Calculated properties

1. Cd-doped InAlP2 (P-4m2, 6.25% of In sites substituted, 6.8×10²⁰ cm⁻³), ordered alloy, neutral dopants in a periodic supercell, undoped r2SCAN lattice parameters, without SOC: LAK on r2SCAN geometries (remark: not checked against measurements) number of free holes per dopant 1
2. GaP (F-43m) with 6.25% of the P atoms replaced by Si (1.5×10²¹ cm⁻³), neutral dopants on a regular lattice, r2SCAN cell of the dopant-free crystal, SOC off: HSE06 on r2SCAN geometries (remark: not checked against measurements) number of free holes per dopant 1, theoretical band gap of the undoped host 2.263 eV
3. F-43m CdTe containing 9.0×10²⁰ cm⁻³ of N_Te defects (6.25% of Te sites), periodic doping, neutral charge state, lattice vectors held at pristine r2SCAN+rVV10 values, SOC off: HSE06 on r2SCAN geometries (remark: not checked against measurements) number of free holes per dopant 1, theoretical band gap of the undoped host 1.545 eV
4. F-43m AlP containing 7.6×10²⁰ cm⁻³ of Be_Al defects (3.12% of Al sites), neutral dopants on a regular lattice, r2SCAN cell of the dopant-free crystal, SOC off: LAK on r2SCAN geometries (remark: not checked against measurements) number of free holes per dopant 1